crystal & system & theory & remark & reaction Gibbs energy, Δ$_{r}$G, at T = 700 K and p = 1 bar [kJ mol⁻¹] \\
\hline
gas-phase reaction InF3(py) → InF3 + pyridine & py: pyridine & ωB97M-V//PBE0-D3(BJ) & this method missed its lab check & 45 \\